Calculated properties

When unstrained HgTe (F-43m) is measured, the density is 8.079 g/cm³ (single crystal, 290 K). HSE06 gives cinnabar HgTe (-2% biaxial strain in the (11-20) plane) a unit-cell edge length a of 4.649 Å, a lattice parameter c of 10.12 Å, a mass density of 8.494 g/cm³, a mean nearest-neighbour (NN) spacing of 2.703 Å, a min. Hg–1NN distance of 2.702 Å and a longest Hg bond length in the first coordination shell of 2.705 Å.

r2SCAN gives ZrRuFeSn (space group F-43m, No. 216) a formation energy of -0.32 eV/atom.

r2SCAN gives Ni2Ga2Sn (space group P-3m1, No. 164) (-3% biaxial strain in the (0001) plane) a unit-cell edge length a of 4.120 Å, a lattice parameter c of 4.985 Å, a mass density of 8.511 g/cm³, a mean nearest-neighbour (NN) spacing of 2.407 Å, a min. Ni–1NN distance of 2.382 Å and a longest Ni bond length in the first coordination shell of 2.856 Å.

PBEsol gives Mn2Co3Al (space group Cmmm, No. 65) (+2.25% biaxial strain in the (100) plane, other dimensions held) a lowest zone-center optical phonon frequency (negative if imaginary) of 142.4 1/cm.

PET-OMAD-S (machine-learned potential) gives ordered In0.125Ga0.625Al0.25As (space group R3m, No. 160) a Hill shear modulus of 34.31 GPa, a Young's modulus E in the Hill approximation of 86.94 GPa, a C11 of 114.2 GPa, a C12 of 39.26 GPa, a C13 of 31.81 GPa and a C33 of 125.5 GPa.

PBEsol predicts that ilmenite CdSnO3 (space group R-3, No. 148) (-1.5% uniaxial strain along [11-20]) has an E(ε) − E(0) of 1.499 meV per atom and a uniaxial stress (tension positive) of -2.412 GPa.

PBEsol predicts that FrBiBr6 (space group R-3, No. 148) (+1.5% biaxial strain in the (11-20) plane) has an average volume per atom of 35.9 Å3/atom.

PET-OMat-S (machine-learned potential) gives HfTiSi (space group I4/mmm, No. 139) an average volume per atom of 17.2 Å3/atom.

Experiment gives AgCNS (thiocyanate, C2/c) a formation enthalpy of 21 kcal/mol (298 K). LDA predicts that AgCNS (space group R3m, No. 160) has a formation energy of 0.24 eV/atom.

rev-vdW-DF2 predicts that TaNbSi4 (space group Cm) (remark: doubtful: it includes the strain energy of another functional's geometry) has a formation energy of -0.08 eV/atom.

WC predicts that Sc3RuGa2Al3 (space group P-62m, No. 189) has a computed bandgap energy of 0.00 eV.

r2SCAN predicts that Ag2MnPbS4 (space group I-42m, No. 121) has a lowest zone-center optical phonon frequency (negative if imaginary) of 37.24 1/cm.